First-principles data

According to LAK on r2SCAN geometries, a Zn atom (bonded to 4 O; 2.63 Å from the defect) at an O vacancy holding one H (charge +1; as H on metal; the missing O was bonded to 1 In, 1 Ga and 2 Zn; nearest metals Ga at 1.9 Å, Zn at 2.0 Å, In at 2.1 Å, Zn at 2.6 Å and Ga at 3.5 Å) in amorphous InGaZnO4 (cooled at 270 K/ps) (remark: such values missed their lab check; a learned potential made the glass) has a quadrupole coupling C_Q of ⁶⁷Zn of 29.6 MHz.